BCCr4 (P4/nbm, no. 125), 1:1 superlattice
functional: r2SCAN+rVV10
V/N: 9 Å³/atom

MoWCoNi (P4/nmm), 1 + 1 superlattice
functional: DFT-LDA
remark: doubtful
V/N: 12 Å³/atom

In3Ir4Pb3 (P2/m, no. 10), 1:1 superlattice
functional: optB88-vdW
V/N: 22 Å³/atom

EuHLiTe (P4/nmm, no. 129)
functional: DFT (r2SCAN)
remark: doubtful: the gap is so narrow that the bands may be inverted
electron effective mass m*: 0.48 m_e

B2 PdAl (Pm-3m)
functional: DFT (PBEsol)
density of states N(E) averaged over approximately E_F ± 0.4 eV: 0.320 states/eV per atom

TiS (P-6m2)
functional: TM
density of states N(E) averaged over approximately E_F ± 0.4 eV: 0.283 states/eV per atom

AlSnTi6 (P-3m1, no. 164), 2:2 superlattice
functional: PET-MAD-S 1.6 (machine-learned potential)
V/N: 17 Å³/atom

Ag2Al2La (I4/mmm, no. 139)
functional: PBEsol+D3(BJ)
density of states N(E) averaged over approximately E_F ± 0.4 eV: 0.641 states/eV per atom

Zr2Ti2Ag (Cmme), 2 + 2 superlattice
functional: DFT (r2SCAN)
average bond length from Ti to its 12 closest atoms: 2.966 Å

CuFeO4Sr2 (C2/m, no. 12), 2:2 superlattice
functional: HISS
remark: not the ground state
calculated E_gap: 2.4 eV

Au3InBiSb (Cmmm), 1 + 1 superlattice
functional: hybrid DFT (HSE06)
density of states N(E) averaged over approximately E_F ± 0.4 eV: 0.388 states/eV per atom

Nb3Si2Ti3 (P21/m, no. 11), 2:2 superlattice
functional: DFT (PBEsol)
density of states N(E) averaged over approximately E_F ± 0.4 eV: 0.873 states/eV per atom

Ir2SSeSn2 (P-1, no. 2), 4:4 superlattice
functional: DFT (r2SCAN)
E_f: -0.5 eV atom⁻¹

MgIrRuCoC (Pmmm), 3 + 3 superlattice
functional: DFT (PBEsol)
E_f: 0.0 eV atom⁻¹

LiNbFePb (F-43m)
functional: BEEF-vdW
calculated E_gap: 0.8 eV

Cu6NiPt (P4/nmm, no. 129), 2:2 superlattice
functional: DFT (PBEsol)
E_f: -0.1 eV atom⁻¹

AlGaYZn2 (Pma2, no. 28), 2:2 superlattice
functional: DFT (PBEsol)
density of states N(E) averaged over approximately E_F ± 0.4 eV: 0.249 states/eV per atom

BNiPd (P4/nbm, no. 125), 2:2 superlattice
functional: r2SCAN+rVV10
V/N: 10 Å³/atom

Al4AsAu3BaSr (P-4m2, no. 115), 2:2 superlattice
functional: DFT (PBEsol)
E_f: -0.6 eV atom⁻¹

GeP, sheet, two layers, parallel, P over Ge
functional: DFT-LDA
interlayer binding energy of the bilayer: 0.237 J/m^2

HHoO (F-43m, no. 216)
functional: DFT (r2SCAN)
net magnetic moment μ: 1.3 μ_B/atom

LuScMn2Ru2Si2Ge2 (C222), 1 + 1 superlattice
functional: hybrid DFT (HSE06)
remark: doubtful: it includes the strain energy of another functional's geometry
E_f: -0.7 eV atom⁻¹

Mg2N3P (Cmc21, no. 36)
functional: N12
electron effective mass m*: 0.42 m_e

LaLuO3 (P2/m, no. 10), 1:1 superlattice
functional: DFT (PBEsol)
directionally averaged hole effective mass (harmonic mean): 1.773 m_e
shear modulus (VRH average): 45.29 GPa
modulus of elasticity (Hill average): 122.1 GPa
isotropic Poisson ratio (VRH): 0.347
longitudinal wave speed c_L in a polycrystal: 4.812 km/s
v_t (polycrystal): 2.326 km/s

NaSmTe2 (R-3m, no. 166)
functional: DFT (PBEsol)
V/N: 32 Å³/atom

Nb2V2PdIn (Cmmm), 1 + 1 superlattice
functional: vdW-DF-cx
remark: doubtful: it includes the strain energy of another functional's geometry
E_f: -0.1 eV atom⁻¹

AuCr3 (Pm-3n, no. 223)
functional: DFT (PBEsol)
E_f: 0.3 eV atom⁻¹

AuNi2Pd2 (Pmmm, no. 47), 1:1 superlattice
functional: MS-B86bl
remark: doubtful: it includes the strain energy of another functional's geometry
E_f: 0.0 eV atom⁻¹

CoHf2Pt (P21/m, no. 11)
functional: MACE-MPA-0 (machine-learned potential)
shear modulus (VRH average): 46.32 GPa
modulus of elasticity (Hill average): 127.1 GPa
highest zone-center phonon frequency of the computed cell: 180.4 cm⁻¹
isotropic Poisson ratio (VRH): 0.372
longitudinal wave speed c_L in a polycrystal: 3.948 km/s
v_t (polycrystal): 1.784 km/s

GaHfSn2 (I4/mmm, no. 139)
functional: DFT (PBEsol)
density of states N(E) averaged over approximately E_F ± 0.4 eV: 0.578 states/eV per atom

Ag4Si2TeSSe4 (Pmc21), 2 + 2 superlattice
functional: hybrid DFT (HSE06)
onset of the high-absorption region (α ≥ 10/μm): 2.812 eV
reflectance R at λ = 589 nm: 22.46 %
refractive index at 589 nm: 2.797
extinction coefficient at 589 nm: 0.103
refractive index at 193 nm: 2.187
extinction coefficient at 193 nm: 1.608

Sr4CuAuBi2 (P4/mmm), 1 + 1 superlattice
functional: DFT (r2SCAN)
V/N: 31 Å³/atom